Calculated properties

Task: estimate the r²SCAN result for Mg2Cd3Se2Te3 in I-4m2.
Answer: unit-cell parameter a 4.502 angstrom and unit cell dimension c 31.57 angstrom